r²SCAN run on Sr3CaAg4 (Pm) finished: density = 5.02 g/cm³, energy above competing phases = 6 meV/atom, cohesive energy = 2.66 eV/atom, states at Fermi level = 0.53 per eV per atom
GGA-PBEsol run on Hf6CoGa2 (P-62m) finished: density = 12.60 g/cm³, energy above competing phases = -15 meV/atom, states at Fermi level = 1.19 per eV per atom
r²SCAN run on Sn(PO4)F (C2/c) finished: density = 4.21 g/cm³, energy above competing phases = -6 meV/atom, cohesive energy = 4.99 eV/atom
r²SCAN run on Zr5CuPb3 (P63/mcm) finished: density = 9.64 g/cm³, energy above competing phases = -43 meV/atom, cohesive energy = 4.93 eV/atom, states at Fermi level = 0.68 per eV per atom
r2SCAN+rVV10 run on CdZnSe2 (I-42d) finished: density = 5.53 g/cm³, energy above competing phases = 4 meV/atom, cohesive energy = 2.88 eV/atom
r2SCAN+U run on fresnoite-type Rb2V3O8 finished: density = 3.38 g/cm³, energy above competing phases = -25 meV/atom
r²SCAN run on V15W (Pm-3m), no spin finished: density = 7.32 g/cm³, cohesive energy = 4.89 eV/atom, states at Fermi level = 1.594 per eV per atom
r²SCAN run on La4Mg3In (R-3m) finished: density = 4.94 g/cm³, energy above competing phases = 12 meV/atom, cohesive energy = 3.17 eV/atom, states at Fermi level = 1.14 per eV per atom
r²SCAN run on Mg3Al2Ge3 (Pnma) finished: density = 3.69 g/cm³, energy above competing phases = 83 meV/atom, cohesive energy = 3.12 eV/atom, states at Fermi level = 0.14 per eV per atom
r²SCAN run on CdInBr3 (Pnma) finished: density = 5.01 g/cm³, energy above competing phases = 0 meV/atom, cohesive energy = 2.43 eV/atom
r²SCAN run on Ru3Ir5 (I-4m2) finished: density = 18.83 g/cm³, energy above competing phases = 11 meV/atom, cohesive energy = 6.85 eV/atom, states at Fermi level = 0.88 per eV per atom
r²SCAN run on Hg12Cd11NiO24 (C2/m) finished: density = 8.86 g/cm³, energy above competing phases = 6 meV/atom, cohesive energy = 2.72 eV/atom
r²SCAN run on Cs2TiS3 (Cmcm) finished: density = 3.60 g/cm³, energy above competing phases = -67 meV/atom, cohesive energy = 4.11 eV/atom
r2SCAN+rVV10 run on AgSe2 (Pa-3) finished: density = 6.51 g/cm³, energy above competing phases = -25 meV/atom, cohesive energy = 2.95 eV/atom, states at Fermi level = 0.49 per eV per atom
r²SCAN run on YSc2O4 (Pm) finished: density = 4.97 g/cm³, energy above competing phases = 64 meV/atom, cohesive energy = 6.98 eV/atom, states at Fermi level = 0.09 per eV per atom
r²SCAN run on Na2ZrNbSi2O8(PO4) (Cc) finished: density = 3.28 g/cm³, energy above competing phases = 41 meV/atom, cohesive energy = 6.10 eV/atom
r²SCAN run on Mg3MoN4 (Pmn21) finished: density = 3.65 g/cm³, energy above competing phases = -82 meV/atom, cohesive energy = 4.74 eV/atom
DFT-LDA run on BaNi12B6 (R-3m) finished: density = 7.98 g/cm³, energy above competing phases = -28 meV/atom, states at Fermi level = 0.45 per eV per atom
r²SCAN run on KMn2N2 (I4/mmm) finished: density = 3.88 g/cm³, energy above competing phases = 32 meV/atom, cohesive energy = 3.81 eV/atom, states at Fermi level = 0.82 per eV per atom
r²SCAN run on Hf6Zr3O (Cmc21) finished: density = 10.92 g/cm³, energy above competing phases = 21 meV/atom, cohesive energy = 6.40 eV/atom, states at Fermi level = 0.51 per eV per atom
r²SCAN run on Li5Tl2 (R-3m) finished: density = 5.68 g/cm³, energy above competing phases = -2 meV/atom, cohesive energy = 1.99 eV/atom, states at Fermi level = 0.33 per eV per atom
r²SCAN run on β-FeP4 (C2/c) finished: density = 4.12 g/cm³, energy above competing phases = -69 meV/atom, cohesive energy = 3.99 eV/atom [expt.: FeP4 (monoclinic, P21/c): density = 4.133 g/cm³]
r2SCAN+rVV10 run on Cu2ZnGeSeS3 (Cm) finished: density = 4.80 g/cm³, energy above competing phases = 10 meV/atom, cohesive energy = 3.76 eV/atom
r²SCAN run on Sr6ScGa(BO3)6 (R-3) finished: density = 4.33 g/cm³, energy above competing phases = -11 meV/atom, cohesive energy = 6.35 eV/atom
r²SCAN run on Mn2ZnN (Cmcm) finished: density = 6.67 g/cm³, energy above competing phases = 16 meV/atom, cohesive energy = 3.57 eV/atom, states at Fermi level = 0.22 per eV per atom
r²SCAN run on ZnHfO3 (R3c) finished: density = 8.40 g/cm³, cohesive energy = 6.14 eV/atom
r2SCAN+rVV10 run on BaLaCuSe3 (Pnma) finished: density = 5.76 g/cm³, energy above competing phases = -45 meV/atom, cohesive energy = 4.98 eV/atom
r2SCAN+rVV10 run on NiAs-type palladium monotelluride finished: density = 9.07 g/cm³, energy above competing phases = 14 meV/atom, cohesive energy = 3.84 eV/atom, states at Fermi level = 0.52 per eV per atom [expt.: density = 9.18 g/cm³ (kotulskite, nickeline type), cohesive energy = 626 kJ/mol, or 3.24 eV per atom (heats of formation)]
r2SCAN+rVV10 run on LaMg2Sb2 (P-3m1) finished: density = 4.98 g/cm³, energy above competing phases = -1 meV/atom, cohesive energy = 3.55 eV/atom, states at Fermi level = 0.40 per eV per atom
GGA-PBEsol run on Ti3Ta2C4 (C2/m) finished: density = 8.95 g/cm³, energy above competing phases = 1 meV/atom, states at Fermi level = 0.27 per eV per atom
r²SCAN run on FeB-type zirconium monogermanide finished: density = 7.23 g/cm³, energy above competing phases = -27 meV/atom, cohesive energy = 5.65 eV/atom, states at Fermi level = 0.17 per eV per atom
r²SCAN run on MnFeGa2 (I4/mmm) finished: density = 7.71 g/cm³, energy above competing phases = 10 meV/atom, cohesive energy = 3.56 eV/atom, states at Fermi level = 0.52 per eV per atom